Formula & System & Theory & Remark & log10 of the Mo(110)/Si$_{3}$N$_{4}$ uptake rate ratio at 150 °C & log10 of the Mo(110)/Si$_{3}$N$_{4}$ uptake rate ratio at 250 °C & log10 of the Mo(110)/Si$_{3}$N$_{4}$ uptake rate ratio at 350 °C \\
\hline
bare Mo(110) vs. amorphous Si$_{3}$N$_{4}$ (4.3 nm⁻² NH$_{2}$, 4.3 nm⁻² NH) & initial uptake of tricarbonyl(cycloheptatriene)molybdenum after the inhibitor ethanol (100 Pa; a layer with a one-molecule gap in each cell wherever it stays), precursor gas at 10 Pa & transition-state theory on rev-vdW-DF2//r2SCAN+rVV10 (no better than guessing on published processes) & this method missed its lab check on sticking probabilities; first steps on ideal surfaces, not a film's selectivity; one patch of a glass that a learned potential made; the slab has a lower form; this approach missed its lab check on selectivity; uptake on Mo(110) is rough; uptake on Si3N4 is rough & -2.5 & -2.5 & -2.5 \\